First-principles data

Task: estimate the r2SCAN+rVV10 result for amorphous Si56Ge24Mg20 oxide (remark: a learned potential made the glass).
Answer: harmonic phonon specific heat at 100 K 0.252 J/(g K), harmonic phonon specific heat at 150 K 0.391 J/(g K), harmonic phonon specific heat at 200 K 0.503 J/(g K), harmonic phonon specific heat at 250 K 0.595 J/(g K), harmonic phonon specific heat at 300 K 0.670 J/(g K) and harmonic phonon specific heat at 400 K 0.780 J/(g K)

Q: What does r2SCAN+rVV10 give for a-Si0.66Zr0.19Mg0.15O1.023N0.551 (remark: a learned potential made the glass)?
A: The harmonic phonon specific heat at 500 K is 0.817 J/(g K) and the harmonic phonon specific heat at 600 K is 0.866 J/(g K).

Task: estimate the r2SCAN+rVV10 result for amorphous 46HfO2–39.1SiO2–14.9Al2O3 (mol%) (remark: a learned potential made the glass).
Answer: harmonic phonon specific heat at 100 K 0.155 J/(g K), harmonic phonon specific heat at 150 K 0.239 J/(g K), harmonic phonon specific heat at 200 K 0.308 J/(g K), harmonic phonon specific heat at 250 K 0.364 J/(g K), harmonic phonon specific heat at 300 K 0.408 J/(g K) and harmonic phonon specific heat at 400 K 0.470 J/(g K)

Task: estimate the r2SCAN+rVV10 result for amorphous Al44Y23Hf19Ti14 oxide (remark: a learned potential made the glass).
Answer: harmonic phonon specific heat at 500 K 0.581 J/(g K) and harmonic phonon specific heat at 600 K 0.605 J/(g K)